DFT results

Compound	Space group	Theory	Result
TbCu2Si2	I4/mmm	r2SCAN meta-GGA	average Bader volume per Tb atom 16.3 Å^3; average Bader volume per Cu atom 13.8 Å^3; average Bader volume per Si atom 17.0 Å^3
Y3Pd12Sb	P4/mmm	r2SCAN meta-GGA	average Bader volume per Y atom 13.2 Å^3; average Bader volume per Pd atom 17.9 Å^3; average Bader volume per Sb atom 17.0 Å^3
YbIrGe	Pnma	r2SCAN meta-GGA	average Bader volume per Yb atom 14.8 Å^3; average Bader volume per Ir atom 23.5 Å^3; average Bader volume per Ge atom 16.7 Å^3
Fr4RuO4	I4/m	r²SCAN+rVV10	average Bader volume per Fr atom 36.6 Å^3; average Bader volume per Ru atom 20.2 Å^3; average Bader volume per O atom 15.6 Å^3
MnAg4Au3	C2/m	r2SCAN meta-GGA	average Bader volume per Mn atom 12.8 Å^3; average Bader volume per Ag atom 16.7 Å^3; average Bader volume per Au atom 19.3 Å^3
Ba3Zr2Se7	I4/mmm	r²SCAN+rVV10	average Bader volume per Ba atom 29.1 Å^3; average Bader volume per Zr atom 12.8 Å^3; average Bader volume per Se atom 35.5 Å^3
Sr6N2Te3	I4/mmm	r²SCAN+rVV10	average Bader volume per Sr atom 20.5 Å^3; average Bader volume per N atom 23.6 Å^3; average Bader volume per Te atom 55.2 Å^3
ZrPdPt2	P4/mmm	r2SCAN meta-GGA	average Bader volume per Zr atom 11.8 Å^3; average Bader volume per Pd atom 15.7 Å^3; average Bader volume per Pt atom 18.6 Å^3
FeScF5	P21/c	r²SCAN+U	average Bader volume per Fe atom 11.0 Å^3; average Bader volume per Sc atom 8.1 Å^3; average Bader volume per F atom 16.1 Å^3
La2ScIr4Ge3	P-4m2	r2SCAN meta-GGA	average Bader volume per La atom 20.5 Å^3; average Bader volume per Sc atom 10.7 Å^3; average Bader volume per Ir atom 23.3 Å^3; average Bader volume per Ge atom 15.9 Å^3
C8H10K4O13	C2	r²SCAN+rVV10	average Bader volume per K atom 20.0 Å^3; average Bader volume per H atom 3.4 Å^3; average Bader volume per C atom 5.3 Å^3; average Bader volume per O atom 16.9 Å^3
NaTlRuF6	P312	r2SCAN meta-GGA	average Bader volume per Na atom 8.4 Å^3; average Bader volume per Tl atom 32.2 Å^3; average Bader volume per Ru atom 10.6 Å^3; average Bader volume per F atom 16.8 Å^3
NiInO3	Pnma	r²SCAN+U	average Bader volume per Ni atom 7.4 Å^3; average Bader volume per In atom 11.2 Å^3; average Bader volume per O atom 10.7 Å^3
MgCd2PuO6	R3	r²SCAN+U	average Bader volume per Mg atom 4.7 Å^3; average Bader volume per Cd atom 14.8 Å^3; average Bader volume per Pu atom 13.5 Å^3; average Bader volume per O atom 13.2 Å^3
MgP3O9	Cc	r2SCAN meta-GGA	average Bader volume per Mg atom 4.7 Å^3; average Bader volume per P atom 2.9 Å^3; average Bader volume per O atom 16.7 Å^3
Zr6Pt2C	P21/c	r2SCAN meta-GGA	average Bader volume per Zr atom 17.3 Å^3; average Bader volume per Pt atom 30.7 Å^3; average Bader volume per C atom 14.8 Å^3
Ag4Zn	Immm	r2SCAN meta-GGA	average Bader volume per Ag atom 17.3 Å^3; average Bader volume per Zn atom 13.9 Å^3
YSc2Ru	Immm	r2SCAN meta-GGA	average Bader volume per Y atom 21.4 Å^3; average Bader volume per Sc atom 16.1 Å^3; average Bader volume per Ru atom 36.0 Å^3
Ba2AgUO6	C2/m	r2SCAN meta-GGA	average Bader volume per Ag atom 15.6 Å^3; average Bader volume per Ba atom 23.8 Å^3; average Bader volume per U atom 13.8 Å^3; average Bader volume per O atom 14.2 Å^3
Rb4Cl3F	Cmmm	r²SCAN+rVV10	average Bader volume per Rb atom 28.4 Å^3; average Bader volume per Cl atom 38.3 Å^3; average Bader volume per F atom 22.2 Å^3
Ti5Ni3	I4/mcm	r2SCAN meta-GGA	average Bader volume per Ti atom 11.5 Å^3; average Bader volume per Ni atom 19.0 Å^3
Au2ZnAl2	Pmmn	r2SCAN meta-GGA	average Bader volume per Au atom 28.6 Å^3; average Bader volume per Zn atom 13.2 Å^3; average Bader volume per Al atom 7.9 Å^3
Cs2MgH4	Pnma	r2SCAN meta-GGA	average Bader volume per Cs atom 40.3 Å^3; average Bader volume per Mg atom 7.1 Å^3; average Bader volume per H atom 18.9 Å^3
Bi14O20(SeO4)	P1	r2SCAN meta-GGA	average Bader volume per Bi atom 20.5 Å^3; average Bader volume per Se atom 8.7 Å^3; average Bader volume per O atom 15.2 Å^3